Calculated properties

[optB88-vdW] orthorhombic ordered Hf₀.₅Zr₀.₂₅Ti₀.₂₅O₂ (Pmm2), external pressure of 10 GPa (remark: doubtful: the differences between the cells may be largely numerical noise or rounding): hole mass (harmonic mean over directions) = 1.140 m_e
[PBEsol] CsMgF3 (Pm-3m), +0.8% biaxial strain in the (001) plane (remark: without LO-TO splitting): top optical phonon = 328 cm⁻¹
[AM05] InGaSTe (Pm), +2.4% biaxial strain in the (001) plane: hole mass (harmonic mean over directions) = 1.049 m_e
[HSE06] TiSiO4 (P2), +1.5% uniaxial strain along [001]: computed band gap = 5.77 eV
[PBEsol] Fe3Pt5 (Pm): computed band gap = 0.00 eV
[PBEsol] trigonal ordered Mg₀.₅Zn₀.₅O (P3m1), ordered P3m1 structure with 33% unlike-atom pairs: density = 4.256 g/cm³, mean distance to the nearest neighbour = 1.971 Å, lattice constant a = 3.232 Å, lattice constant c = 15.74 Å
[r²SCAN+rVV10] TiMo3S4Se4 (Pmm2), +1% biaxial strain in the (010) plane: longest distance from Mo to its first shell of neighbours = 2.535 Å, strain normal to the (010) plane = -0.462 %
[LDA] monoclinic Ga₂AlP₃ (Cm), ordered Cm structure with 39% unlike-atom pairs: lattice constant a = 12.68 Å, lattice constant b = 3.823 Å, lattice constant c = 10.81 Å, density = 3.637 g/cm³, mean distance to the nearest neighbour = 2.338 Å, β of the conventional cell = 115.2 °
[PBE] monoclinic NaLi₂Bi₃S₆ (C2/m): mean electron mass = 0.26 electron masses
[optB88-vdW] rhombohedral PtCoOSe (R3m), ε_[1-100] = +2.25%, uniaxial: mean Fermi velocity = 3.188 10⁵ m/s, energy relative to the unstrained cell = 2.300 meV/atom, uniaxial stress, positive in tension = 2.473 GPa
[PBE+D3] rhombohedral AuSbSSe (R3m), external pressure of 4 GPa (remark: doubtful: the gap is so narrow that the bands may be inverted): mean electron mass = 0.22 electron masses
[r²SCAN] trigonal ordered In₀.₅Al₀.₅As (P-3m1), using the GaAlAs₂ cell parameters (remark: doubtful): lowest optical phonon at the zone centre (negative if imaginary) = 111.7 cm⁻¹